Simulation summary

amorphous InGaZnO4, O atom (of those within 4 Å) whose 1s level changes most at an O vacancy holding one H (charge +1) by LAK ΔSCF on r²SCAN geometries (remark: not checked against measurements; a learned potential made the glass; some sites aren't minima in HSE06; some sites include a lasting rearrangement of the glass) -> scatter (1σ) of the core-level O 1s binding-energy shift (over 48 sites) 0.39 eV
amorphous In-Zn oxide (In:Zn = 2:1), O atom (of those within 4 Å) whose 1s level changes most at an O vacancy (charge +2) by r²SCAN ΔSCF (remark: not checked against measurements; a learned potential made the glass; some sites include a lasting rearrangement of the glass) -> scatter (1σ) of the core-level O 1s binding-energy shift (over 8 sites) 0.35 eV
amorphous In-Ga-Zn-O (In:Ga:Zn = 3:2:1), hydroxyl's O at interstitial H (charge -1; with two electrons trapped on metals) by r²SCAN ΔSCF (remark: a learned potential made the glass; some sites may ionize in a larger cell; some sites include a lasting rearrangement of the glass; most sites are probably less stable than at charge +1) -> scatter (1σ) of the core-level O 1s binding-energy shift (over 8 sites) 0.30 eV
amorphous In-Ga-Zn-O (In:Ga:Zn = 1:3:6), hydroxyl's O at an O vacancy holding two H (charge +2) by HSE06 ΔSCF on r²SCAN geometries (remark: a learned potential made the glass; some sites aren't minima in HSE06; some sites include a lasting rearrangement of the glass) -> scatter (1σ) of the core-level O 1s binding-energy shift (over 4 sites) 0.42 eV